Within r2SCAN+U+rVV10, CuPd(HCO3)(NO3)3 (space group P21, #4) is found to have a calculated VBM–CBM gap of 0.80 eV. Experimentally, TiO2 (anatase, I41/amd) has a band gap of 3.2 eV (bulk value). TiO2 (titanium(IV) oxide) (space group Pbcn, #60) was studied in HSE, where its calculated VBM–CBM gap equals 3.87 eV. GaSiAsO6 (space group P312, #149) was studied in r²SCAN, where its calculated VBM–CBM gap equals 3.39 eV. Within HSE, CuMg3AlTe5 (space group C222, #21) is found to have a calculated VBM–CBM gap of 2.48 eV. La3BiS3 (space group P213) was studied in G0W0 with spin-orbit coupling, where its calculated VBM–CBM gap equals 1.38 eV. Measurements on ScPd (Pm-3m) find a band gap of 0 eV (CsCl type, a metal, no gap). Within r²SCAN, ScPd (space group Pm-3m, #221) is found to have a calculated VBM–CBM gap of 0.00 eV. Within r²SCAN, MnFe2B (space group Pnma) is found to have a calculated VBM–CBM gap of 0.00 eV. Ca6Cu6BiSbP4 (space group Amm2, #38) was studied in r2SCANh, where its calculated VBM–CBM gap equals 0.00 eV. When ZnSe (F-43m) is measured, the band gap is 2.69 eV (direct). zinc-blende ZnSe (space group F-43m) was studied in HSE, where its calculated VBM–CBM gap equals 2.47 eV. Within r²SCAN, Li31CmPO8Cl15 (space group P4mm) is found to have a calculated VBM–CBM gap of 2.12 eV. Within r²SCAN, KMo4C14S8 (space group P3, #143) is found to have a calculated VBM–CBM gap of 0.00 eV. Within r²SCAN, ScFe6In2Sn4 (space group P6/mmm, #191) is found to have a calculated VBM–CBM gap of 0.00 eV. Within r2SCAN+rVV10, CaSnTe2 (space group R-3m, #166) is found to have a calculated VBM–CBM gap of 0.90 eV. RbBa2BiO (space group P4/mmm) was studied in HSE, where its calculated VBM–CBM gap equals 0.52 eV. Zr2Tc2C3 (space group C2/m) was studied in PBE0, where its calculated VBM–CBM gap equals 0.00 eV. In experiments on Mo2C (phase not stated), the band gap is 0 eV (a metal, no gap). Within r²SCAN, Mo2C (molybdenum hemicarbide) (space group I41/amd, #141) is found to have a calculated VBM–CBM gap of 0.00 eV.